Calculated properties

compound & symmetry & case & theory & remark & result \\
\hline
C15 ScIr2 & Fd-3m & neutral Ir vacancy, 24-atom cell & LAK & - & mean density of states in a window of roughly ±0.4 eV centred on E_F 0.718 states/eV per atom \\
K4ZnAs2 & R-3m & (11-20) surface, 11.4 Å film & DFT-PBEsol & - & mean nearest-neighbour (NN) spacing 2.827 angstrom; extent of the slab's atomic coordinates along the surface normal 8.627 angstrom; closest atom–atom distance 2.287 angstrom \\
rhombohedral Sb & R-3m & - & DFT (LDA) & doubtful & mean density of states in a window of roughly ±0.2 eV centred on E_F 0.063 states/eV per atom \\
Al2Ni & P-3m1 & (11-20) surface, 7.0 Å film & DFT-PBE & doubtful: the k-mesh, or the interpolation on it, may be too coarse & mean density of states in a window of roughly ±0.2 eV centred on E_F 0.575 states/eV per atom \\